Computed values

r²SCAN gives Hf diffusion along the Cu(111)/N-terminated TiN(111) coincidence interface (matched at 4:3 surface cells, rotated by 30°, TiN strained by -2.4% and -2.4%) (remark: this method missed its lab check; an idealized interface; may depend on the cell's width) a migration energy of the Hf interstitial or interstitialcy along [-101] of 2.14 eV and a migration energy of the Hf interstitial or interstitialcy along [1-21] of 2.14 eV.